First-principles data

Calculations on the CuInSn(100) surface (P4/nmm, No. 129) (11.2 Å slab) with DFT (r2SCAN) yield a surface energy σ of 0.65 J m⁻². Calculations on the MoCr4(100) surface (I4/m, No. 87) (16.1 Å slab) with MS0 yield a DOS near EF (about ±0.2 eV) of 0.738 states/eV per atom. Calculations on the Hf2NiGeSi(010) surface (C2/m, No. 12) (7.7 Å slab) with HISS yield a DOS near EF (about ±0.2 eV) of 0.527 states/eV per atom. Calculations on Pb4Se3Te (P4/mmm, No. 123) with PET-MAD-S 1.6 (machine-learned potential) yield a cell volume per atom of 31.1 Å³/atom. With DFT-LDA, we obtain for a neutral Zr vacancy (site 3 of 3) in Zr3TiSeTe7 (P3m1) (36-atom cell) a DOS near EF (about ±0.4 eV) of 0.512 states/eV per atom. With DFT (r2SCAN), we obtain for the SrWO4(010) surface (P2/c, No. 13) (17.3 Å slab) an EA of 3.37 eV. Calculations on the Mo2GaC MAX phase(10-10) surface (P63/mmc, No. 194) (13.1 Å slab) with DFT (r2SCAN) yield a DOS near EF (about ±0.2 eV) of 0.732 states/eV per atom. With vdW-DF2, we obtain for I incorporated on the Se sublattice (I(Se)) (5-fold site) in Pd3Se4 (P-1, No. 2) (substituted fraction x = 1/20) a DOS near EF (about ±0.4 eV) of 0.504 states/eV per atom. Calculations on K2HfH6 (P-62m, No. 189) with TASK yield a conduction-band effective mass of 1.81 mₑ. Calculations on Ti6AuAs2 (P-62m, No. 189) with DFT (r2SCAN) yield a cell volume per atom of 16.6 Å³/atom. Calculations on YAu4Zn3 (R-3m, No. 166) with N12 yield a calculated energy gap of 0.00 eV. With hybrid DFT (HSE06), we obtain for Zr2PtSi2Ge (Pmn21) a DOS near EF (about ±0.4 eV) of 0.276 states/eV per atom. With hybrid DFT (HSE06), we obtain for Ti incorporated on the Sc sublattice (Ti(Sc)) in Ca2ScPd3As4 (P-4m2, No. 115) (substituted fraction x = 1/4) a DOS near EF (about ±0.4 eV) of 0.271 states/eV per atom. With DFT (r2SCAN), we obtain for KRb3AuBr2Cl (Pm, No. 6) an isotropic shear modulus μ (Hill approximation) of 7.19 GPa, a modulus of elasticity (Hill average) of 18.48 GPa, a mixing enthalpy with respect to P2/m Rb4AuBr2Cl and P2/m K4AuBr2Cl of 4.343 meV per atom, a Hill-averaged Poisson ratio of 0.285, a longitudinal acoustic velocity (polycrystalline average) of 2.556 km s⁻¹ and a vt (polycrystal) of 1.403 km s⁻¹. With HSEsol, we obtain for a neutral Zn-on-Sn antisite (Zn(Sn)) in BaSrZn2SiSn (P3m1, No. 156) (cell size N_atoms = 24) a DOS near EF (about ±0.4 eV) of 0.281 states/eV per atom. With HSE06+D3(BJ), we obtain for TaS4 (C2/c, No. 15) a calculated widest band gap in the vicinity of the Fermi level of 1.341 eV and a calculated HOMO-LUMO energy gap ΔEHL of 1.341 eV.